Simulation summary

| formula | space group | case | theory | remark | computed band gap [eV] |
|---|---|---|---|---|---|
| Au<sub>2</sub>SiO<sub>3</sub> | P2<sub>1</sub>/m, monoclinic | - | evGW0@PBEsol | - | 2.54 |
| Bi<sub>2</sub>ScZr<sub>3</sub>La<sub>4</sub>Sb<sub>2</sub> | C2, monoclinic | - | r2SCAN+D3(BJ)-ATM | - | 0.00 |
| BiAlMg<sub>2</sub>O<sub>6</sub> | R3, rhombohedral | +0.8% isotropic strain within the (0001) plane | DFT-HSE06 | - | 3.16 |
| MnBa<sub>2</sub>Se<sub>4</sub> | Fmmm, orthorhombic | -3% uniaxial strain parallel to [100] | DFT-PBEsol | not the ground state | 0.00 |
| Sc<sub>5</sub>Ge<sub>3</sub> | P6<sub>3</sub>/mcm, hexagonal | - | DFT-PBEsol | - | 0.00 |
| RhRu<sub>3</sub>Y<sub>2</sub>B<sub>4</sub>C<sub>2</sub> | C222, orthorhombic | - | DFT-r2SCAN | - | 0.00 |
| BaCaPb4 | Pnma | - | HISS+SOC | - | 0.00 |
| NiCoVSi<sub>3</sub> | R3m, rhombohedral | +2.25% uniaxial strain parallel to [1-100] | MN15 | - | 1.49 |
| Ga<sub>2</sub>In<sub>2</sub>SSe<sub>3</sub> | Pm, monoclinic | - | EV93 | - | 1.28 |
| ReSTe | F-43m, cubic | +3% strain along the [110] axis, no transverse cell relaxation | SCAN0 | - | 1.01 |
| Co<sub>3</sub>N | P6<sub>3</sub>22, hexagonal | -1.5% isotropic strain within the (11-20) plane | vdW-DF2 | - | 0.00 |
| MoW<sub>3</sub>O<sub>12</sub> | Cm, monoclinic | - | DFT (LDA) | - | 1.10 |